Simulation summary

Calculations on PdAl [P213] with DFT-LDA yield a DOS within ~0.4 eV of EF of 0.267 states/eV per atom.